Computed values

- non-crystalline InGaZnO4, Zn atom (bonded to 4 O; 2.88 Å from the defect) at an O vacancy (charge +2; the missing O was bonded to 1 In, 2 Ga and 1 Zn; nearest metals Ga at 2.3 Å, In at 2.4 Å, Ga at 2.5 Å, Ga at 2.8 Å and Zn at 2.9 Å): r2SCAN (remark: not checked against measurements; a learned potential made the glass; without the cell's charged background, about 0.2 eV higher per unit of positive charge; with the core hole its sign may differ) initial-state Zn 1s binding-energy shift (relative to its element's mean in the defect-free film) 0.48 eV, initial-state Zn 1s binding-energy shift (relative to the same atom without the defect) 0.52 eV